{"compound": "In₃AlAs₂Sb₂", "space_group": "P3m1, No. 156", "system": "Te_Sb center (site 2 of 2), 1 out of 8", "method": "r²SCAN", "remark": "doubtful", "ΔE_sub [eV]": 0.06}
{"compound": "Sc₄InS₂", "space_group": "P2₁/m, No. 11", "system": "Se_S center, 1 out of 8", "method": "LDA", "remark": "doubtful: it includes the strain energy of another functional's geometry", "ΔE_sub [eV]": 1.31}
{"compound": "Ba2HgP2", "space_group": "Cmc21", "method": "MACE-MPA-0 (machine-learned potential)", "GH [GPa]": 19.00, "modulus of elasticity (Hill average) [GPa]": 49.04, "max. Γ phonon freq. (computed cell) [cm-1]": 224.7, "isotropic Poisson ratio (VRH)": 0.290, "aggregate compressional wave velocity VP [km s⁻¹]": 3.354, "transverse wave speed cT in a polycrystalline solid [km s⁻¹]": 1.823}
{"compound": "Mo₃Se₄Te₂", "space_group": "Cm, No. 8", "method": "rVV10", "ΔHf [eV/atom]": -0.44}
{"compound": "NiAl", "space_group": "P-3m1", "system": "In substituting for Al (next to 9 Al and 3 Ni), 1 in 27", "method": "PBEsol", "density of states N(E) averaged over approximately EF ± 0.4 eV [states/eV per atom]": 1.064}
{"compound": "CsKTe₃", "space_group": "Cmc2₁, No. 36", "method": "MS2", "volume per atom [Å^3/atom]": 41.6}
{"compound": "MgSc₂Sn₂", "space_group": "P4/mbm, No. 127", "system": "neutral Sc_Sn center, 30-atom supercell, elemental reference states", "method": "PET-MAD-S 1.6 (machine-learned potential)", "formation energy E_f [eV]": 2.31}
{"compound": "K₂NaBi", "space_group": "P6₃/mmc, No. 194", "system": "neutral v_Na center, 32-atom simulation cell", "method": "r2SCAN+rVV10", "M_tot per cell [μ_B]": 1, "highest spin magnetic moment among all atomic sites [μ_B]": 0.200}